Computed values

crystal, case, functional, remark, result
hydroxylated bixbyite In2O3(111) with 3.4×10¹⁴ cm⁻² bridging OH groups, "reaction O-H* + O-Sn(NMe2)3* → (O)2Sn(NMe2)2* + HNMe2 (later ligand exchange; following O-H* + Sn(NMe2)4 → O-Sn(NMe2)3* + HNMe2; the grafted Sn is bonded to one O of the surface), 1.78 nm² cell", r2SCAN+rVV10, not checked against measurements, "ΔEr at the best site identified, products at infinite separation 2.27 eV; reaction energy with products still adsorbed 1.06 eV"
bare TiN(100) surface, "reaction [C6H13S]* + MoO2Cl2 → Cl* + [C6H13S]MoO2Cl at a full inhibitor layer of hexanethiol (bound by HexSH → C6H13S* + ½ H2; 5.6 per nm²), less one molecule per cell,, 1.78 nm² cell", rev-vdW-DF2//r2SCAN+rVV10, not checked against measurements, "overall reaction energy, separated reactants to separated products 0.22 eV"
Ru(0001) with a terrace Cl coverage of 6.0 nm⁻², "etch step *RuCl2 + *Cl → RuCl3(g) (the Ru is an adatom, and takes Cl from the terrace), 1.01 nm² cell", r2SCAN+rVV10, not checked against measurements, reaction energy to the adsorbed product in its lowest form found -0.17 eV
"SiHCH3(ads) → CH3(ads) + SiH(ads) on IrSi(011) with Si termination, axes b < a < c", -, rev-vdW-DF2, not checked against measurements, reaction energy at infinite separation of the adsorbed species 0.04 eV
decomposition of surface-bound N2H4 to 2 surface-bound NH2 fragments on the Mo(111) facet, -, rev-vdW-DF2, not checked against measurements, reaction energy at infinite separation of the adsorbed species -2.86 eV
"surface reaction CH3CHCHC_ads → CH3CCHC_ads + H_ads on NiSi(111), Ni/Si termination", -, rev-vdW-DF2, not checked against measurements, reaction energy at infinite separation of the adsorbed species -0.41 eV
CHC(C)O* fragmentation step giving CCO* + CH* on an Cu(111) slab, -, RPBE//rev-vdW-DF2, not checked against measurements, reaction energy at infinite separation of the adsorbed species -0.88 eV
amorphous SiO2 with 4.1 OH per nm², "reaction [C4H9O3P]H* + MoCl5 → [C4H9O3P]MoCl4* + HCl at a full inhibitor layer of butylphosphonic acid (bound by BuPO3H2 + OH* → PC4H10O3* + H2O; 3.4 per nm²), less one molecule per cell,, 1.45 nm² cell", rev-vdW-DF2//r2SCAN+rVV10, not checked against measurements; a chelated product may be lower; one patch of a glass that a learned potential made; the slab has a lower form, "overall reaction energy, separated reactants to separated products 0.00 eV"
"H-transfer step from adsorbed CH3CH2CHCH2 to the Rh(211) surface, CH3CH2CHCH2* → CH3CHCHCH2* + H*", -, optB88-vdW//rev-vdW-DF2, not checked against measurements, reaction energy at infinite separation of the adsorbed species -0.54 eV
amorphous HfO2 with 6.7 OH/nm², "reaction O-H* + Ta(NMe2)5 → O-Ta(NMe2)4* + HNMe2 (Ta(NMe2)5 = pentakis(dimethylamido)tantalum), 1.19 nm² cell", HSE06-D3(BJ)//r2SCAN+rVV10, not checked against measurements; one patch of a glass that a learned potential made, "adsorbed-product state energy with respect to the isolated reactants -1.63 eV; overall reaction energy, separated reactants to separated products -0.93 eV; E(separated products) − E(separated reactants), with the surface annealed -1.64 eV; desorption energy of the gaseous by-product 0.70 eV"
pristine α-MoO3(010), "ligand transfer O* + Hhfac → O-H* + hfac*, which hands hfac to a top Mo atom (originally bonded to 6 O), 1.29 nm² cell", RPBE//r2SCAN+rVV10, not checked against measurements; a surface atom is also pulled from its site; the slab may be too thin, ΔE from the separated reactants to the product 1.59 eV
dissociation of adsorbed RuCl2(CO)3 into RuCl(CO)3* and Cl* on Al-terminated RuAl(100), -, optB88-vdW//rev-vdW-DF2, this method puts whole depositions too far uphill, reaction energy at infinite separation of the adsorbed species -0.67 eV
amorphous SiBCN containing 8 atomic percent hydrogen (modeled as Si28B24N54C8H10), "reaction Si-N + NH3 → Si-NH2 + H-N of one molecule with one Si-N bond, at one 1.71 Å bond picked for a low transition state, with the attacked Si bonded to 2 N and 1 C, and the leaving N to 3 Si at angles of 112° and 114° to the bond", PBE0-D3(BJ) on r2SCAN+rVV10 geometries, the same calculation in r2SCAN+rVV10 missed its lab check on reaction energies; the glass is a bond-switching model; this glass's gap and easiest reactions may be those of defects; the attacked bond doesn't fully break, reaction energy relative to the gas-phase molecule and the pristine glass (negative = exothermic) -1.02 eV
CHOH(a) → CH(a) + OH(a) at the Si-terminated TaSi2(10-12) surface, -, rev-vdW-DF2, not checked against measurements; the surface itself rearranges, reaction energy at infinite separation of the adsorbed species -1.78 eV
"NH2/NH-terminated amorphous Si3N4 (4.3 and 4.3 groups/nm², respectively) following the adsorption step Mo(cht)(CO)3 → Mo(cht)(CO)2* + CO", "reaction Mo(cht)(CO)2* + H2 → Mo(cht)(CO)2(H2) (which leaves the surface), 1.16 nm² cell", HSE06-D3(BJ)//r2SCAN+rVV10, not checked against measurements; its edge-sharing tetrahedra may be unusually reactive; one patch of a glass that a learned potential made; the slab has a lower form, "adsorbed-product state energy with respect to the isolated reactants 0.49 eV; overall reaction energy, separated reactants to separated products 1.24 eV; desorption energy of the gaseous by-product 0.75 eV"
reaction Sc(Me-amd)* → Sc* + Me-amd* on Al/Sc-terminated Al3Sc(111), "Me-amd: N,N'-dimethylacetamidinate", rev-vdW-DF2, this method puts whole depositions too far uphill, reaction energy at infinite separation of the adsorbed species 0.98 eV
dissociation of adsorbed HCN into CN* and H* on Si-terminated CoSi2(111), -, RPBE//rev-vdW-DF2, not checked against measurements, reaction energy at infinite separation of the adsorbed species 0.26 eV
elementary step SiH3SiHSiH3* → SiH3SiH* + SiH3* over the Si termination of hexagonal MoSi2(10-11), -, optB88-vdW//rev-vdW-DF2, not checked against measurements; the surface itself rearranges, reaction energy at infinite separation of the adsorbed species -0.62 eV
"Si(100)-(2×1), with one H on each dimer atom", "etch step F2(g) → F (on a further Si and a further Si) + F (on the site's own Si), with the surface's Si-Si parted (the first reaction of F2 near the Si-Si dimer bond of (*Si)2(*SiH)SiH), 1.18 nm² cell", rev-vdW-DF2//r2SCAN+rVV10, not checked against measurements, ΔE from the separated reactants to the product -5.72 eV
clean W(110) surface, "reaction SiMe3(NEt2) → SiMe3* + NEt2* (SiMe3(NEt2) = (diethylamino)trimethylsilane), 1.13 nm² cell", optB88-vdW//r2SCAN+rVV10, not checked against measurements, "ΔE_rxn (separated reactants → adsorbed products, surface annealed) -1.94 eV"
amorphous TiO2 with 4.1 OH/nm², "reaction O-H* + MoCl5 → O-MoCl4* + HCl at a full inhibitor layer of aniline (bound by aniline + OH* → C6H6N* + H2O; 2.7 per nm²), 1.46 nm² cell", HSE06-D3(BJ)//r2SCAN+rVV10, not checked against measurements; one patch of a glass that a learned potential made, "overall reaction energy, separated reactants to separated products -0.51 eV"
Al(CH3)2BrCl* → Al(CH3)BrCl* + CH3* on Al-terminated γ-TiAl(110), -, rev-vdW-DF2, this method puts whole depositions too far uphill, reaction energy at infinite separation of the adsorbed species -0.21 eV
the reaction CH2C(CH2)N* → CH2C(CH)N* + H* on Al-terminated θ-CuAl2(001), -, rev-vdW-DF2, not checked against measurements; the surface itself rearranges, reaction energy at infinite separation of the adsorbed species 1.10 eV
NiAl(110) with 1.1 Cl per nm² on its terrace, "etch step *Ni + *Cl → NiCl(g) (the Ni is an adatom, and takes Cl from the terrace), 0.92 nm² cell", rev-vdW-DF2//r2SCAN+rVV10, not checked against measurements; another form of the site takes a further ligand with no barrier, ΔE_rxn (to adsorbed products) -0.45 eV